- cubic O2 V1 (Fm-3m, cubic): DFT (PBEsol) formation energy from the elements -2.09 eV atom⁻¹ [measured: O2 V1 (distorted TiO2 type, P21/c): formation enthalpy = -718 kJ/mol]
- orthorhombic Cl2 Li1 O4 Sb3 (Amm2, orthorhombic): r²SCAN+D4 formation energy from the elements -1.53 eV atom⁻¹